Crystal, Space group, Method, E_f [eV atom⁻¹]
LaSe3Y, #63, r2SCAN, -2.28
Li2ZnSnS4, Pc, r²SCAN+rVV10, -1.05
Sr8Y3Cu8Nb4SiO32, P1, r2SCAN, -2.52
GaO3Si, #15, r²SCAN+rVV10, -2.37
Ag2O7P2, #12, r2SCAN, -1.56
NbS4Se2Ta2, #8, vdW-DF3-opt2, -1.04
CNb2P MAX phase, -, r2SCAN, -0.89
Ba2TmBiO6, R-3, r2SCAN, -2.72
C2La3, #166, r²SCAN+D4, -0.19
lithium hexatitanate, #12, r2SCAN, -3.19
BiY2, #139, r2SCAN, -0.74
NiO6Sr2U, #14, r²SCAN+U+rVV10, -3.01
Ba24FeO40Sn7, #5, r²SCANh, -2.54
ZrNiSi, Pnma, r2SCAN, -0.94
4H(a)-tantalum diselenide, -, r²SCAN+rVV10, -0.94
BaP2Si, #122, r²SCAN+rVV10, -0.86
P4Pd2Ra, #139, r2SCAN, -0.72
LuAP perovskite, -, HSE06, -3.43
CuSn2Y, #129, r2SCAN, -0.48
Br2Cl4K2Te, #87, r²SCAN+rVV10, -1.40
HfN4Zr2, #62, r2SCAN, -1.73
Tb4P3S, I4/mmm, r²SCAN+rVV10, -2.07
O10U2Y3, #12, r²SCAN+rVV10, -3.81
InMo3S3, #176, r²SCAN+rVV10, -0.60